hydroxylated (0001) surface of wurtzite ZnO with 5.6 bridging OH groups per nm², surface Zn atom (bonded to 3 O, and to N of the adsorbate; 1.2 Å below the adsorbate-free surface's top heavy atom; one of 2 alike) beside intact adsorbed SiMe2(NMe2)2, adsorption density 0.92 nm⁻² by r2SCAN ΔSCF on r2SCAN+rVV10 geometries (remark: its lab check passed, but had no case like this; the slab has an unscreened polarization field; a bond of the surface opens) -> relaxation contribution to the Zn 2p3/2 chemical shift with respect to the substrate peak 0.04 eV